First-principles data

crystal; system; theory; remark; ΔBE(Zn 2p) relative to the Zn mean in the defect-free film [eV]
reduced-density amorphous InGaZnO4 (ρ = 5.24 g cm⁻³); "Zn atom (neighbours O at 1.96, 1.97, 1.97 and 2.00 Å; nearest metal Ga at 2.76 Å), sample 2, generated by quenching, no defect introduced"; r2SCAN ΔSCF; "not checked against measurements; a learned potential made the glass"; 0.11